Computed values

1. Si:In (Fd-3m, [In] = 2.3×10²⁰ cm⁻³, 0.463% of Si sites), neutral dopants arranged periodically, fixed undoped r2SCAN cell, without spin-orbit interaction: TASK on r²SCAN geometries (remark: not checked against measurements) Ω_cell × rms hole–dopant matrix element M_kk′ for k and k′ 0.39 Å⁻¹ apart at 0.12 eV from the band edge 200 eV Å³
2. Ta-doped 2H-WS2 (P63/mmc) with 3.12% of W sites substituted (5.7×10²⁰ cm⁻³), neutral dopants periodically arranged in the layered bulk, cell fixed to the undoped r2SCAN+rVV10 one, spin-orbit interaction omitted: TASK on r²SCAN+rVV10 geometries (remark: not checked against measurements) Ω_cell × rms hole–dopant matrix element M_kk′ for k and k′ 0.57 Å⁻¹ apart at 0.52 eV from the band edge 100 eV Å³